First-principles data

Formula & Case & Theory & Remark & Electric quadrupole coupling constant C_Q of the O-17 nucleus [MHz] & Asymmetry parameter of the nuclear quadrupole interaction \\
\hline
melt-quenched amorphous InGaZnO$_{4}$ (quench rate 270 K/ps) & O atom (bonded to 2 Ga and 1 Zn; 3.63 Å from the defect) at an O vacancy holding two H (charge +2; as one H on metal and a hydroxyl; the missing O was bonded to 2 In and 2 Zn; nearest metals Zn at 1.7 Å, Zn at 1.9 Å, In at 2.9 Å, In at 3.4 Å and Ga at 3.5 Å) & r²SCAN & such values missed their lab check; a learned potential made the glass; includes a lasting rearrangement of the glass & 5.72 & 0.65 \\